When hole-type charge carriers in Y4Te2SeS4 (C2/m) is calculated with r²SCAN + spin-orbit coupling, the Seebeck coefficient at 300 K (doping 1e+18 per cm³) is 574 μV/K, the Seebeck coefficient at 300 K (doping 1e+19 per cm³) is 379 μV/K, the Seebeck coefficient at 300 K (doping 1e+20 per cm³) is 203 μV/K and the Seebeck coefficient at 300 K (doping 1e+21 per cm³) is 85 μV/K.
When conduction electrons in AgCu2VSe4 (P-42m) is calculated with r²SCAN + spin-orbit coupling (remark: The undoped crystal's own electrons and holes change the coefficient by 10 μV/K or more up to 10¹⁸ per cm³ at 600 K and up to 10¹⁹ at 900 K, and the second set's often at heavier doping and lower temperature too. Those values, of which some even have their sign reversed, hang on the gap, and on giving electrons and holes the same relaxation time. r2SCAN usually makes a gap too narrow. HSE06 gives these bands a gap of 1.59 eV), the Seebeck coefficient at 300 K (doping 1e+18 per cm³) is -669 μV/K, the Seebeck coefficient at 300 K (doping 1e+19 per cm³) is -472 μV/K, the Seebeck coefficient at 300 K (doping 1e+20 per cm³) is -281 μV/K and the Seebeck coefficient at 300 K (doping 1e+21 per cm³) is -122 μV/K.
When conduction electrons in C4H9NaO7 (P-1) is calculated with HSE06 + spin-orbit coupling, the Seebeck coefficient at 300 K (doping 1e+18 per cm³) is -649 μV/K, the Seebeck coefficient at 300 K (doping 1e+19 per cm³) is -451 μV/K, the Seebeck coefficient at 300 K (doping 1e+20 per cm³) is -253 μV/K and the Seebeck coefficient at 300 K (doping 1e+21 per cm³) is -72 μV/K.
When conduction electrons in RuBr3 (Pmmn) is calculated with r²SCAN + spin-orbit coupling (remark: The undoped crystal's own electrons and holes change the coefficient by 10 μV/K or more up to 10²⁰ per cm³ at 300 K, up to 10²⁰ at 600 K and up to 10²¹ at 900 K, and the second set's often at heavier doping and lower temperature too. Those values hang on the gap, and on giving electrons and holes the same relaxation time. r2SCAN usually makes a gap too narrow. HSE06 gives these bands a gap of 1.11 eV), the Seebeck coefficient at 300 K (doping 1e+18 per cm³) is -194 μV/K, the Seebeck coefficient at 300 K (doping 1e+19 per cm³) is -233 μV/K, the Seebeck coefficient at 300 K (doping 1e+20 per cm³) is -239 μV/K and the Seebeck coefficient at 300 K (doping 1e+21 per cm³) is -70 μV/K.
We ran HSE06 on conduction electrons in Ba3Al3P5 (R-3c) and found that its Seebeck coefficient at 300 K (doping 1e+18 per cm³) is -608 μV/K, its Seebeck coefficient at 300 K (doping 1e+19 per cm³) is -410 μV/K, its Seebeck coefficient at 300 K (doping 1e+20 per cm³) is -214 μV/K and its Seebeck coefficient at 300 K (doping 1e+21 per cm³) is -39 μV/K.
When conduction electrons in GeSiO4 (I-4) is calculated with HSE06 + spin-orbit coupling, the Seebeck coefficient at 300 K (doping 1e+18 per cm³) is -411 μV/K, the Seebeck coefficient at 300 K (doping 1e+19 per cm³) is -220 μV/K and the Seebeck coefficient at 300 K (doping 1e+20 per cm³) is -72 μV/K.
We ran r²SCAN + spin-orbit coupling on conduction electrons in Ba3SnP3 (P21/c) (remark: The undoped crystal's own electrons and holes change the coefficient by 10 μV/K or more up to 10¹⁸ per cm³ at 900 K, and the second set's often at heavier doping and lower temperature too. Those values hang on the gap, and on giving electrons and holes the same relaxation time. r2SCAN usually makes a gap too narrow. HSE06 gives these bands a gap of 1.37 eV) and found that its Seebeck coefficient at 300 K (doping 1e+18 per cm³) is -530 μV/K, its Seebeck coefficient at 300 K (doping 1e+19 per cm³) is -333 μV/K, its Seebeck coefficient at 300 K (doping 1e+20 per cm³) is -155 μV/K and its Seebeck coefficient at 300 K (doping 1e+21 per cm³) is -47 μV/K.
When conduction electrons in KAlTe2 (I4/mcm) is calculated with HSE06 + spin-orbit coupling, the Seebeck coefficient at 300 K (doping 1e+18 per cm³) is -352 μV/K, the Seebeck coefficient at 300 K (doping 1e+19 per cm³) is -168 μV/K and the Seebeck coefficient at 300 K (doping 1e+20 per cm³) is -53 μV/K.
When hole-type charge carriers in Mg2WO5 (Cmcm) is calculated with HSE06 + spin-orbit coupling, the Seebeck coefficient at 300 K (doping 1e+18 per cm³) is 589 μV/K, the Seebeck coefficient at 300 K (doping 1e+19 per cm³) is 392 μV/K, the Seebeck coefficient at 300 K (doping 1e+20 per cm³) is 205 μV/K and the Seebeck coefficient at 300 K (doping 1e+21 per cm³) is 74 μV/K.
When conduction electrons in InGeS3 (P-31m) is calculated with r²SCAN + spin-orbit coupling, the Seebeck coefficient at 300 K (doping 1e+18 per cm³) is -295 μV/K, the Seebeck coefficient at 300 K (doping 1e+19 per cm³) is -122 μV/K and the Seebeck coefficient at 300 K (doping 1e+20 per cm³) is -33 μV/K.
When hole-type charge carriers in AgMgAlF6 (P-31c) is calculated with HSE06 + spin-orbit coupling (remark: The holes are so heavy that they may hop rather than move in bands, which the calculation assumes), the Seebeck coefficient at 300 K (doping 1e+18 per cm³) is 814 μV/K, the Seebeck coefficient at 300 K (doping 1e+19 per cm³) is 615 μV/K, the Seebeck coefficient at 300 K (doping 1e+20 per cm³) is 416 μV/K and the Seebeck coefficient at 300 K (doping 1e+21 per cm³) is 216 μV/K.
We ran r²SCAN + spin-orbit coupling on holes in SrBeF4 (P21/c) (remark: The holes are so heavy that they may hop rather than move in bands, which the calculation assumes) and found that its Seebeck coefficient at 300 K (doping 1e+18 per cm³) is 796 μV/K, its Seebeck coefficient at 300 K (doping 1e+19 per cm³) is 598 μV/K, its Seebeck coefficient at 300 K (doping 1e+20 per cm³) is 399 μV/K and its Seebeck coefficient at 300 K (doping 1e+21 per cm³) is 202 μV/K.
When electrons in ZnSb2F12 (P-1) is calculated with r²SCAN + spin-orbit coupling, the Seebeck coefficient at 300 K (doping 1e+18 per cm³) is -443 μV/K, the Seebeck coefficient at 300 K (doping 1e+19 per cm³) is -250 μV/K, the Seebeck coefficient at 300 K (doping 1e+20 per cm³) is -90 μV/K and the Seebeck coefficient at 300 K (doping 1e+21 per cm³) is -19 μV/K.
We ran HSE06 + spin-orbit coupling on hole-type charge carriers in TlSe-type InGaSe2 and found that its Seebeck coefficient at 300 K (doping 1e+18 per cm³) is 116 μV/K, its Seebeck coefficient at 300 K (doping 1e+19 per cm³) is 255 μV/K, its Seebeck coefficient at 300 K (doping 1e+20 per cm³) is 105 μV/K and its Seebeck coefficient at 300 K (doping 1e+21 per cm³) is 19 μV/K.
We ran HSE06 + spin-orbit coupling on conduction electrons in Sr2SnO4 (P42/ncm) and found that its Seebeck coefficient at 300 K (doping 1e+18 per cm³) is -372 μV/K, its Seebeck coefficient at 300 K (doping 1e+19 per cm³) is -184 μV/K and its Seebeck coefficient at 300 K (doping 1e+20 per cm³) is -55 μV/K.
We ran r²SCAN + spin-orbit coupling on electrons in LuBi3O6 (R-3) and found that its Seebeck coefficient at 300 K (doping 1e+18 per cm³) is -623 μV/K, its Seebeck coefficient at 300 K (doping 1e+19 per cm³) is -425 μV/K, its Seebeck coefficient at 300 K (doping 1e+20 per cm³) is -234 μV/K and its Seebeck coefficient at 300 K (doping 1e+21 per cm³) is -73 μV/K.
When hole-type charge carriers in Cu4SnP10 (R3m) is calculated with HSE06 + spin-orbit coupling, the Seebeck coefficient at 300 K (doping 1e+18 per cm³) is 430 μV/K, the Seebeck coefficient at 300 K (doping 1e+19 per cm³) is 258 μV/K, the Seebeck coefficient at 300 K (doping 1e+20 per cm³) is 182 μV/K and the Seebeck coefficient at 300 K (doping 1e+21 per cm³) is 86 μV/K.
We ran r²SCAN + spin-orbit coupling on hole-type charge carriers in AuAsTeO6 (P-31c) (remark: The undoped crystal's own electrons and holes change the coefficient by 10 μV/K or more up to 10²¹ per cm³ at 300 K, up to 10²¹ at 600 K and up to 10²¹ at 900 K, and the second set's often at heavier doping and lower temperature too. Those values, of which some even have their sign reversed, hang on the overlap, and on giving electrons and holes the same relaxation time. r2SCAN can close a real gap) and found that its Seebeck coefficient at 300 K (doping 1e+18 per cm³) is 19 μV/K, its Seebeck coefficient at 300 K (doping 1e+19 per cm³) is 20 μV/K, its Seebeck coefficient at 300 K (doping 1e+20 per cm³) is 28 μV/K and its Seebeck coefficient at 300 K (doping 1e+21 per cm³) is 66 μV/K.
We ran r²SCAN + spin-orbit coupling on conduction electrons in cotunnite-type BaH2 and found that its Seebeck coefficient at 300 K (doping 1e+18 per cm³) is -558 μV/K, its Seebeck coefficient at 300 K (doping 1e+19 per cm³) is -361 μV/K, its Seebeck coefficient at 300 K (doping 1e+20 per cm³) is -176 μV/K and its Seebeck coefficient at 300 K (doping 1e+21 per cm³) is -52 μV/K.
We ran HSE06 + spin-orbit coupling on conduction electrons in Sr3Sc4O9 (R3) and found that its Seebeck coefficient at 300 K (doping 1e+18 per cm³) is -459 μV/K, its Seebeck coefficient at 300 K (doping 1e+19 per cm³) is -266 μV/K, its Seebeck coefficient at 300 K (doping 1e+20 per cm³) is -122 μV/K and its Seebeck coefficient at 300 K (doping 1e+21 per cm³) is -83 μV/K.
When conduction electrons in Rb2C6O4Br2·2H2O (P21/c) is calculated with HSE06 + spin-orbit coupling (remark: The electrons are so heavy that they may hop rather than move in bands, which the calculation assumes), the Seebeck coefficient at 300 K (doping 1e+18 per cm³) is -738 μV/K, the Seebeck coefficient at 300 K (doping 1e+19 per cm³) is -539 μV/K, the Seebeck coefficient at 300 K (doping 1e+20 per cm³) is -340 μV/K and the Seebeck coefficient at 300 K (doping 1e+21 per cm³) is -132 μV/K.
When holes in NaNbN2 (R-3m) is calculated with r²SCAN + spin-orbit coupling, the Seebeck coefficient at 300 K (doping 1e+18 per cm³) is 522 μV/K, the Seebeck coefficient at 300 K (doping 1e+19 per cm³) is 328 μV/K, the Seebeck coefficient at 300 K (doping 1e+20 per cm³) is 159 μV/K and the Seebeck coefficient at 300 K (doping 1e+21 per cm³) is 68 μV/K.
We ran r²SCAN + spin-orbit coupling on conduction electrons in KNO2 (Cm) (remark: The electrons are so heavy that they may hop rather than move in bands, which the calculation assumes) and found that its Seebeck coefficient at 300 K (doping 1e+18 per cm³) is -803 μV/K, its Seebeck coefficient at 300 K (doping 1e+19 per cm³) is -605 μV/K, its Seebeck coefficient at 300 K (doping 1e+20 per cm³) is -406 μV/K and its Seebeck coefficient at 300 K (doping 1e+21 per cm³) is -210 μV/K.
When conduction electrons in ZnRe2O8 (P-3m1) is calculated with r²SCAN + spin-orbit coupling (remark: The electrons are so heavy that they may hop rather than move in bands, which the calculation assumes), the Seebeck coefficient at 300 K (doping 1e+18 per cm³) is -760 μV/K, the Seebeck coefficient at 300 K (doping 1e+19 per cm³) is -562 μV/K, the Seebeck coefficient at 300 K (doping 1e+20 per cm³) is -364 μV/K and the Seebeck coefficient at 300 K (doping 1e+21 per cm³) is -168 μV/K.